- NH adsorbed on bare Cu(111), coverage 1.14 per nm², intact: r2SCAN+rVV10 shortest bond from adsorbate N to surface Cu 1.88 Å, largest change in N-H bond length on adsorption -0.025 Å